Computed values

crystal, space group, theory, conduction-band density-of-states effective mass [m_e], N_c at 300 K [cm⁻³], separation between the lowest conduction band and the next one of the same spin [eV], m_h [m_e], hole density-of-states effective mass [m_e], effective density of states in the valence band at 300 K [cm⁻³]
triclinic ordered Cs0.5Rb0.5CoBr4, "P-1, no. 2", r2SCAN+U+rVV10, 17, 1.8e+21, 0.00, 6.3, 6.9, 4.5e+20